{"formula": "α-cristobalite SiO₂(101) with 4.9 single Si-OH groups per nm²", "case": "reaction O-H* + VOCl3 → O-VOCl2* + HCl (first ligand exchange), 1.63 nm² simulation cell", "xc": "RPBE//r2SCAN+rVV10", "remark": "r2SCAN+rVV10 missed its lab check on barriers", "barrier height referenced to the adsorbed state [eV]": 0.46, "ΔE‡ measured from the infinitely separated reactants [eV]": 0.89, "reverse activation energy from the adsorbed products [eV]": 0.75, "E_a,overall incl. desorption (largest energy increase from any state to a later one) [eV]": 0.89}
{"formula": "hydrogen-terminated Si(110) surface", "case": "reaction Ge2H6(g) + H* → GeH3* + GeH4(g) (exchange with a surface group; the molecule's Ge atom gives one of its own H atoms to the leaving group, and takes the surface's) at a surface Si atom, 1.25 nm² simulation cell", "xc": "ωB97M-V//r2SCAN+rVV10", "remark": "not checked against measurements; a lower path may exist", "barrier height referenced to the adsorbed state [eV]": 1.65, "ΔE‡ measured from the infinitely separated reactants [eV]": 1.35, "reverse activation energy from the adsorbed products [eV]": 1.65, "E_a,overall incl. desorption (largest energy increase from any state to a later one) [eV]": 1.65}